Calculated properties

| Crystal | Space group | Functional | E_form [eV per atom] |
|---|---|---|---|
| rhombohedral Ag4EuSb2 | R-3m | HSE06 hybrid DFT | -0.4 |
| cubic AuSbSn | F-43m | rSCAN | 0.0 |